Simulation summary

Ta$_2$S (No. 129) / r2SCAN, for the best-conducting or the mean polarisation (remark: above a zero of ε1 at 2.54 eV that is too damped to count) / energy of the lowest plasmon for the best-conducting or the mean polarisation: 22.55 eV
LiBeP (P63mc) / r2SCAN+rVV10 / bulk modulus: 80 GPa
RbNiO2 (Cmcm) / PBEsol / shear modulus: 16 GPa / Young's modulus: 41 GPa
InMg$_2$SbTe$_2$ (No. 160), (11-26) face / r2SCAN+rVV10 / surface energy: 0.53 J/m²
Ac$_2$SrH$_4$S$_2$ (No. 139) / r2SCAN / density: 5.86 g/cm³ / energy above competing phases: 50 meV/atom / cohesive energy: 4.10 eV/atom
Be$_2$Cu$_3$B$_6$O$_{14}$ (No. 215) / r2SCAN+U / computed band gap: 2.03 eV
Rh$_2$Te (No. 225), (211) face / PBEsol / work function: 4.61 eV
ZrGe2O6 (P42/mnm) / r2SCAN / shear modulus: 121 GPa / Young's modulus: 310 GPa
HfSr$_4$O$_6$ (No. 167) / r2SCAN / bulk modulus: 97 GPa
SnBaLi (No. 194) / r2SCAN / volume: 33.4 Å³ per atom
Zr$_2$Te$_3$ (No. 194) / vdW-DF-cx / density: 7.09 g/cm³ / energy above competing phases: 61 meV/atom / states at Fermi level: 0.92 per eV per atom
Ga$_2$La$_2$As (No. 166) / a learned potential, on a structure that the potential relaxed and DFT didn't / volume by a learned potential, on a structure that it relaxed and DFT didn't: 25.62 Å³ per atom / formation energy by a learned potential, on a structure that it relaxed and DFT didn't: -1.165 eV per atom / energy above rivals by a learned potential, on a structure that it relaxed and DFT didn't: 13 meV per atom
LiInSe2 (Fd-3m) / r2SCAN+rVV10 / density: 5.46 g/cm³ / energy above competing phases: 36 meV/atom / cohesive energy: 3.41 eV/atom; vs measured: LiInSe2 (orthorhombic, Pna21): density 4.47 g/cm³
Tc$_2$ReSi (No. 123), (001) face / r2SCAN / surface energy: 2.50 J/m²
PtTe2 (P-3m1), (0001) surface / r2SCAN+D4 / surface energy: 0.23 J/m²
HfLiS$_2$ (No. 227) / r2SCAN / width of the clear window above the lowest plasmon: 1.25 eV / width of the hyperbolic range of photon energy: 0.00 eV / chroma C*: 28 / lightness L*: 32 / redness a*: 14 / yellowness b*: -24